Simulation summary

When Ta3Sn2PbSe6 (P-62m) is calculated with r2SCAN, the V/N is 24 Å^3/atom.

We ran PET-OMAD-S (machine-learned potential) on InBP2 (R3m) (-1.2% strain applied along the [1-100] axis) and found that its V/N is 18 Å^3/atom.